First-principles data

Within DFT-r2SCAN, NbVCu in P21/m is found to have an EFG Vzz (Nb) of 7.79 ×10²¹ V/m², an asymmetry parameter η of the Nb EFG tensor of 0.62, a Nb quadrupolar coupling magnitude of 60.3 MHz, a highest-frequency Nb NQR line of 9.73 MHz, an EFG Vzz (V) of 2.35 ×10²¹ V/m² and an asymmetry parameter η of the V EFG tensor of 0.24.
Within DFT-r2SCAN, Hf2Pd2AlBi in #122 is found to have an EFG Vzz (Hf) of 11.0 ×10²¹ V/m², an asymmetry parameter η of the Hf EFG tensor of 0.96, a Hf quadrupolar coupling magnitude of 899 MHz, a highest-frequency Hf NQR line of 174 MHz, an EFG Vzz (Al) of -0.34 ×10²¹ V/m² and an asymmetry parameter η of the Al EFG tensor of 0.00.